formula; symmetry; case; theory; remark; result
Bi2GaZr2Hf4; Amm2; -; PBEsol; -; atomic volume 21.6 A^3/atom
dititanium carbide (Ti2C); I4_1/amd; ruthenium on the titanium site (Ru_Ti), 1 in 16; TM; -; near-Fermi-level density of states (DOS, window half-width ≈ 0.4 eV) 0.674 states/eV per atom
strontium selenite (SrSeO3); P2_1/m; (100) surface, 4.2 Å film; HSE12; -; calculated direct band gap 5.851 eV
MoWSSe3; -; indium on the tungsten site (In_W) in a sheet, 1 in 6; PBEsol; doubtful; conduction band minimum below the vacuum level 5.24 eV
Hf2MgO5; Cmc2_1; neutral antisite hafnium on the magnesium sublattice (Hf_Mg), 32-atom cell, from the pure elements; SevenNet-0 (machine-learned potential); -; defect formation energy 1.71 eV
AlAg14Mg; Amm2; neutral silver vacancy (V_Ag) (site 2 of 7), 32-atom cell; AM05; doubtful; near-Fermi-level density of states (DOS, window half-width ≈ 0.4 eV) 0.311 states/eV per atom
Cu2Sb-type MnAlGe; P4/nmm; Ti substituting for Mn, 1 in 8; LDA; doubtful: it includes the strain energy of another functional's geometry; energy of substitution -0.40 eV
RbNa2SbO4; I-42m; (100) surface, 5.9 Å film; HSE06; -; calculated direct band gap 4.333 eV
barium iron niobate (Ba2FeNbO6); Fm-3m; nitrogen on the oxygen site (N_O), 1 in 24; r2SCAN+rVV10; not the ground state; "M_tot per cell 19 μB; largest atomic spin magnetic moment 4.054 μB"
KNCO(11-20); R3m; 12.5 Å film; r2SCAN; -; conduction band minimum below the vacuum level 0.99 eV
Zr3Te; P4/mmm; (110) surface, 10.5 Å film; r2SCAN+D3(BJ)-ATM; -; surface energy per unit area 1.53 J/m^2
PtLa2N2(110); I4/mmm; 10.5 Å film; MACE-MPA-0 (machine-learned potential); -; surface energy per unit area 0.58 J/m^2